{"compound": "tetragonal AgTaO3(100) slab", "system": "5.5 Å thick layer", "method": "LDA", "computed Eg^dir [eV]": 2.449}
{"compound": "monoclinic Ag3 Rb1 Te2(110) slab", "space_group": "C2/m, monoclinic", "system": "4.3 Å thick layer", "method": "TM", "computed Eg^dir [eV]": 2.006}
{"compound": "rhombohedral C1 Mg1 N2(11-20) slab", "space_group": "R-3m, rhombohedral", "system": "6.5 Å thick layer", "method": "HSE06", "computed Eg^dir [eV]": 4.934}
{"compound": "orthorhombic Cl1 S1 Sc1", "space_group": "Pmmn, orthorhombic", "method": "LDA", "computed Eg^dir [eV]": 1.862}
{"compound": "monoclinic C1 Ge11", "space_group": "C2, monoclinic", "method": "HSE06", "computed Eg^dir [eV]": 0.701}
{"compound": "rhombohedral Hg3 Mg1 Te5 Zn1(11-20) slab", "space_group": "R3m, rhombohedral", "system": "4.5 Å thick layer", "method": "HSE06", "computed Eg^dir [eV]": 2.379}
{"compound": "GeTe2", "space_group": "I-42d", "system": "(110) surface, 20.5 Å film", "method": "HSE06", "computed Eg^dir [eV]": 0.579}
{"compound": "CsLi2BiBr6", "space_group": "R-3", "system": "(11-20) surface, 10.4 Å film", "method": "HISS", "computed Eg^dir [eV]": 4.167}
{"compound": "rhombohedral Pb4 S1 Se2 Te1(11-20) slab", "space_group": "R3m, rhombohedral", "system": "10.8 Å thick layer", "method": "HSE03", "computed Eg^dir [eV]": 1.231}
{"compound": "rhombohedral I6 In2 Zr1", "space_group": "R-3, rhombohedral", "system": "isolated sheet, N = 3 layers", "method": "HISS", "computed Eg^dir [eV]": 2.246}
{"compound": "FeSbSe", "space_group": "P21/c", "system": "(100) surface, 11.3 Å film", "method": "HISS", "computed Eg^dir [eV]": 1.489}
{"compound": "Y2Te3", "space_group": "Fddd", "system": "(001) surface, 12.9 Å film", "method": "LDA", "computed Eg^dir [eV]": 1.074}
{"compound": "monoclinic Cs1 F1 S2 Th1", "space_group": "P21/m, monoclinic", "method": "HSE06", "computed Eg^dir [eV]": 3.958}
{"compound": "SrHN", "space_group": "Cmcm", "system": "(001) surface, 16.3 Å film", "method": "PBEsol", "computed Eg^dir [eV]": 1.505}
{"compound": "ZnSnPSb", "space_group": "Cc", "system": "(010) surface, 8.4 Å film", "method": "r2SCAN", "computed Eg^dir [eV]": 1.023}
{"compound": "orthorhombic Li5 N4 Re1(010) slab", "space_group": "Pmmn, orthorhombic", "system": "13.4 Å thick layer", "method": "PBEsol", "computed Eg^dir [eV]": 2.583}
{"compound": "Ga2AlB2As5", "space_group": "R3m", "system": "(11-20) surface, 7.5 Å film", "method": "HSEsol", "computed Eg^dir [eV]": 1.725}
{"compound": "monoclinic Ga2 P1 Sb1", "space_group": "Cm, monoclinic", "method": "PBEsol", "computed Eg^dir [eV]": 0.347}
{"compound": "monoclinic double perovskite Sr2ScNbO6(010) slab", "system": "8.5 Å thick layer", "method": "HSE03", "computed Eg^dir [eV]": 4.176}
{"compound": "cubic Cl6 K1 V1", "space_group": "F-43m, cubic", "method": "HISS", "computed Eg^dir [eV]": 2.463}
{"compound": "orthorhombic Ga2 In3 P5(100) slab", "space_group": "Imm2, orthorhombic", "system": "8.0 Å thick layer", "method": "PBEsol", "computed Eg^dir [eV]": 1.146}
{"compound": "tetragonal Al1 As2 In2 Sb1(100) slab", "space_group": "I-4m2, tetragonal", "system": "6.5 Å thick layer", "method": "SCAN+rVV10", "remark": "doubtful: the gap is so narrow that the bands may be crossed or inverted", "computed Eg^dir [eV]": 0.811}
{"compound": "AgInTe2", "space_group": "Pna21", "method": "PBEsol", "computed Eg^dir [eV]": 0.159, "measured": "AgInTe2 (I-42d): smallest direct gap 1.12 eV (300 K, absorption)"}
{"compound": "monoclinic Ge1 I4 Pb1", "space_group": "C2/m, monoclinic", "system": "isolated sheet, N = 3 layers", "method": "HSE06", "computed Eg^dir [eV]": 2.882}